Calculated properties

Within GGA-PBEsol, Pd7GeSi6 in P4/mmm (on the lattice of Co7GeSi6) is found to have a density of states within about 0.4 eV of the Fermi level of 0.233 states/eV per atom.
Within r²SCAN, PtFe15 in Pm-3m (-0.5% uniaxial strain along [001]) is found to have a density of states within about 0.4 eV of the Fermi level of 0.607 states/eV per atom, a spin polarisation near the Fermi level of -42.38 % and a largest spin moment on one atom of 2.699 μB.
Within EV93, Ta2Ag9Ni in I4/mmm (I4/mmm order with 67% unlike pairs) (remark: doubtful: a missing or small moment may come from starting with too little spin, or none) is found to have a density of states within about 0.4 eV of the Fermi level of 1.166 states/eV per atom and a largest spin moment on one atom of 0.031 μB.
HfTi2PdNi3P4 in Pm (at 6 GPa) was studied in MS-B86bl, where its density of states within about 0.4 eV of the Fermi level equals 0.329 states/eV per atom.
PdPtBi2O8 in P2/m (+0.5% biaxial strain in the (100) plane) was studied in GGA-PBEsol, where its density of states within about 0.4 eV of the Fermi level equals 0.404 states/eV per atom, its energy relative to the unstrained cell equals 0.372 meV/atom and its mean in-plane stress, positive in tension equals 0.925 GPa.
Within mBEEF, ScTi2VO6 in R3 (R3 order with 100% unlike pairs) is found to have a density of states within about 0.4 eV of the Fermi level of 0.418 states/eV per atom, a spin polarisation near the Fermi level of 78.67 % and a largest spin moment on one atom of 2.426 μB.
Within GGA-PBEsol, Ag5SbO4Te in P4/nmm is found to have a density of states within about 0.4 eV of the Fermi level of 0.090 states/eV per atom.
Ir7Ni5 in Pmm2 (on the lattice of Co7Ni5) was studied in HSE12s, where its density of states within about 0.4 eV of the Fermi level equals 0.694 states/eV per atom.
Mg4Rh8Al3Si in Pm-3m was studied in r2SCAN+rVV10 (remark: doubtful), where its density of states within about 0.4 eV of the Fermi level equals 0.244 states/eV per atom.
La2SbSe in R-3m was studied in GGA-PBEsol, where its density of states within about 0.4 eV of the Fermi level equals 0.433 states/eV per atom and its energy relative to the P4/mmm order equals -17.77 meV/atom.
Within vdW-DF, CuMoO4 in C2/c is found to have a density of states within about 0.4 eV of the Fermi level of 0.205 states/eV per atom, a spin polarisation near the Fermi level of -8.21 % and a largest spin moment on one atom of 0.504 μB.
Ag2CrO2 in P-3m1 (spins parallel) was studied in LDA, where its density of states within about 0.4 eV of the Fermi level equals 0.433 states/eV per atom, its spin polarisation near the Fermi level equals 85.45 % and its largest spin moment on one atom equals 2.146 μB.